Calculated properties

Task: estimate the PET-OMat-S (machine-learned potential) result for CaV2Se4 (C2/m).
Answer: lowest optical phonon at the zone centre (negative if imaginary) 103.8 cm⁻¹

Task: estimate the PBEsol result for CuGa2PS2 (I-4m2).
Answer: lowest optical phonon at the zone centre (negative if imaginary) 76.88 cm⁻¹

Task: estimate the SG4 result for TiAgAl (P63/mmc).
Answer: lowest optical phonon at the zone centre (negative if imaginary) 83.24 cm⁻¹

Task: estimate the PET-OMat-S (machine-learned potential) result for CaCuBi (P4/nmm).
Answer: lowest optical phonon at the zone centre (negative if imaginary) 34.80 cm⁻¹

Q: What does GAM give for GaAl3P4 (Pmm2) (+1.5% biaxial strain in the (100) plane)?
A: The lowest optical phonon at the zone centre (negative if imaginary) is 115.3 cm⁻¹, the mean electronic relative permittivity is 7.873 and the long-wavelength refractive index (mean over directions) is 2.806.

Q: What does vdW-DF-C09 give for BaAl4 (I4/mmm) (+1.5% equibiaxial strain in (001))?
A: The lowest optical phonon at the zone centre (negative if imaginary) is 60.13 cm⁻¹.

Task: estimate the PET-OMat-S (machine-learned potential) result for Cs2Lu2Bi2S (I4/mmm).
Answer: lowest optical phonon at the zone centre (negative if imaginary) 41.20 cm⁻¹

Q: What does PET-OMat-S (machine-learned potential) give for Nb2MoIr (Fm-3m)?
A: The lowest optical phonon at the zone centre (negative if imaginary) is 132.3 cm⁻¹.

Task: estimate the SevenNet-0 (machine-learned potential) result for AgSeO3 (P21/m).
Answer: lowest optical phonon at the zone centre (negative if imaginary) -160.1 cm⁻¹

Task: estimate the HSE06 result for Co4Al3Si (R3).
Answer: lowest optical phonon at the zone centre (negative if imaginary) 162.7 cm⁻¹

Q: What does SevenNet-0 (machine-learned potential) give for Ta7Ni (Pm-3)?
A: The lowest optical phonon at the zone centre (negative if imaginary) is 73.11 cm⁻¹.

Task: estimate the r2SCAN+D3(BJ) result for Rb2NaNF6 (Fm-3m).
Answer: lowest optical phonon at the zone centre (negative if imaginary) -86.04 cm⁻¹, mean electronic relative permittivity 2.699, long-wavelength refractive index (mean over directions) 1.643 and birefringence (extraordinary less ordinary index) 0.000